Computed values

Formula & Space group & System & Method & Remark & Result \\
\hline
Ti₂Zr₂MoC₅ & R3m & neutral zirconium-on-titanium antisite defect (ZrTi) (site 2 of 2), 40 atoms/cell & DFT-r2SCAN & - & mean outward shift of the defect site's first shell of neighbours 0.072 Å; largest shift of a host atom 0.154 Å \\
Ba4GeP & P4/mmm & neutral Ge vacancy, 24-atom cell & DFT-r2SCAN & - & mean outward shift of the defect site's first shell of neighbours 0.121 Å; largest shift of a host atom 0.122 Å \\
CdSe & Fm-3m & - & DFT-HSE06 & - & density of states within about 0.4 eV of the Fermi level 0.122 states/eV per atom \\
A15 Mo₃Ge & Pm-3n & neutral molybdenum vacancy (VMo), 32-atom host supercell, Ge-rich regime & SCAN & doubtful: it includes the strain energy of another functional's geometry & formation energy 1.60 eV \\
Ti₅NbCN₅ & P3m1 & - & revTPSS & doubtful: the k-mesh, or the interpolation on it, may be too coarse & density of states within about 0.4 eV of the Fermi level 0.376 states/eV per atom \\
AgBiSTe & P4/nmm & (100) surface, 7.0 Å film & DFT-r2SCAN & - & surface energy 0.32 J/m2 \\
InAlAsSb & P-4m2 & neutral Sb-on-Al antisite, 32-atom cell & DFT-HSE06 & doubtful & net spin moment of the cell 0.000 μB \\
SnHg3S4 & I-42m & (100) surface, 15.0 Å film & optB88-vdW & - & ionization energy 4.63 eV \\